{"formula": "KLiICl", "sg": "P3m1", "xc": "r2SCAN shifted to the HSE06 gap with spin–orbit coupling", "threshold energy for direct absorption of 1 per micrometer [eV]": 5.33, "computed absorption threshold measured from the band-gap energy [eV]": 0.07, "threshold energy for direct absorption of 10 per micrometer [eV]": 6.22, "direct optical absorption coefficient α at λ = 589 nm [per μm]": 0.00, "η_max of an ideal 0.5 μm thick solar cell (direct transitions only) [%]": 0.0}
{"formula": "MgMnSnF₆", "sg": "P312", "xc": "r2SCAN+U shifted to the HSE06 gap", "threshold energy for direct absorption of 1 per micrometer [eV]": 5.18, "computed absorption threshold measured from the band-gap energy [eV]": 0.67, "threshold energy for direct absorption of 10 per micrometer [eV]": 5.49, "direct optical absorption coefficient α at λ = 589 nm [per μm]": 0.00, "η_max of an ideal 0.5 μm thick solar cell (direct transitions only) [%]": 0.0}
{"formula": "Y3WO6(BO3)", "sg": "P63", "xc": "r2SCAN shifted to the HSE06 gap", "threshold energy for direct absorption of 1 per micrometer [eV]": 5.13, "computed absorption threshold measured from the band-gap energy [eV]": 0.23, "threshold energy for direct absorption of 10 per micrometer [eV]": 5.48, "direct optical absorption coefficient α at λ = 589 nm [per μm]": 0.00, "η_max of an ideal 0.5 μm thick solar cell (direct transitions only) [%]": 0.0}
{"formula": "C₂H₈Br₂N₂Zn", "sg": "Ima2", "xc": "r2SCAN+rVV10 shifted to the HSE06 gap", "threshold energy for direct absorption of 1 per micrometer [eV]": 5.71, "computed absorption threshold measured from the band-gap energy [eV]": 0.16, "threshold energy for direct absorption of 10 per micrometer [eV]": 6.13, "direct optical absorption coefficient α at λ = 589 nm [per μm]": 0.00, "η_max of an ideal 0.5 μm thick solar cell (direct transitions only) [%]": 0.0}
{"formula": "CoFeF₅", "sg": "Immm", "xc": "r2SCAN+U shifted to the HSE06 gap", "threshold energy for direct absorption of 1 per micrometer [eV]": 3.68, "computed absorption threshold measured from the band-gap energy [eV]": 0.08, "threshold energy for direct absorption of 10 per micrometer [eV]": 4.94, "direct optical absorption coefficient α at λ = 589 nm [per μm]": 0.00, "η_max of an ideal 0.5 μm thick solar cell (direct transitions only) [%]": 0.3}
{"formula": "orthorhombic Ag2SO4", "sg": "Fddd", "xc": "r2SCAN shifted to the HSE06 gap", "threshold energy for direct absorption of 1 per micrometer [eV]": 4.10, "computed absorption threshold measured from the band-gap energy [eV]": 1.09, "threshold energy for direct absorption of 10 per micrometer [eV]": 6.11, "direct optical absorption coefficient α at λ = 589 nm [per μm]": 0.00, "η_max of an ideal 0.5 μm thick solar cell (direct transitions only) [%]": 0.3}
{"formula": "C10H8N6O4Tl2", "sg": "P21/c", "xc": "r2SCAN+rVV10 shifted to the HSE06 gap", "threshold energy for direct absorption of 1 per micrometer [eV]": 3.37, "computed absorption threshold measured from the band-gap energy [eV]": 0.09, "threshold energy for direct absorption of 10 per micrometer [eV]": 4.24, "direct optical absorption coefficient α at λ = 589 nm [per μm]": 0.00, "η_max of an ideal 0.5 μm thick solar cell (direct transitions only) [%]": 1.8}
{"formula": "Li₂Mn(CO₃)(PO₄)", "sg": "P2₁/m", "xc": "r2SCAN+U shifted to the HSE06 gap", "threshold energy for direct absorption of 1 per micrometer [eV]": 2.97, "computed absorption threshold measured from the band-gap energy [eV]": 0.19, "threshold energy for direct absorption of 10 per micrometer [eV]": 3.24, "direct optical absorption coefficient α at λ = 589 nm [per μm]": 0.00, "η_max of an ideal 0.5 μm thick solar cell (direct transitions only) [%]": 4.2}